First-principles data

LDA run on tetragonal titanium orthosilicate (space group I-4) finished: theoretical widest gap near the Fermi level = 3.942 eV, theoretical gap between filled and empty levels = 3.942 eV
GGA-PBE run on tetragonal C3Ge (space group P-4m2) (remark: doubtful: the cell and its end members may not have kept one structure) finished: energy of mixing from C and Ge in the Fd-3m structure = 858.6 meV/atom
GGA-PBEsol run on HfZrO4 (space group P21), (100) surface, 10.1 Å film finished: surface energy = 1.9 J/m2
GGA-PBE run on beta-MoSi2 (space group P6222) (remark: doubtful: it includes the strain energy of another functional's geometry) finished: formation energy = -0.5 eV/atom [measured: MoSi2 (tetragonal, I4/mmm): formation enthalpy = -131.5 kJ/mol, or -0.4543 eV/atom]
GGA-PBEsol run on monoclinic GeSiTi(001) (space group C2/c), slab thickness = 10.9 Å (remark: doubtful: it includes the strain energy of another functional's geometry) finished: surface energy = 1.9 J/m2
r²SCAN run on orthorhombic ordered Cd0.25Hg0.75Te (space group Pmm2), gallium replacing mercury (site 1 of 4), x_Ga = 8.33% finished: lattice constant a = 4.625 Å, lattice constant b = 18.81 Å, lattice constant c = 6.512 Å, mean distance from the doped site to its 4 nearest neighbours = 2.694 Å, change in volume per atom = -0.097 %
GGA-PBEsol run on hexagonal pentatantalum trisilicide, neutral nitrogen interstitial defect, 32 atoms/cell finished: density of states within about 0.4 eV of the Fermi level = 0.472 states/eV per atom
TPSS run on 3R-MoSSe, two-dimensional structure, 1-layer (remark: doubtful) finished: ionization potential = 5.3 eV
GGA-PBE run on ZrTiN2 (space group R-3m) finished: density of states within about 0.4 eV of the Fermi level = 0.380 states/eV per atom
GGA-PBE run on monoclinic Co3Nb3Ni5 (space group Cm) finished: mean distance from Co to its 12 nearest neighbours = 2.607 Å, mean distance from Ni to its 12 nearest neighbours = 2.603 Å
GGA-PBE run on monoclinic yttrium orthotantalate (space group P2_1) finished: shortest distance between two atoms = 1.952 Å
GGA-PBE run on rhombohedral Al2As3Ga2Sb (space group R3m) (remark: doubtful: the cell is unstable against strain in DFT) finished: Young's modulus (Hill average) = 57.54 GPa, Poisson's ratio (Hill average) = 0.326, Vickers hardness (empirical estimate) = 3.277 GPa, longitudinal speed of sound in a polycrystal = 4.355 km/s, transverse speed of sound in a polycrystal = 2.215 km/s, elastic Debye temperature = 251.6 K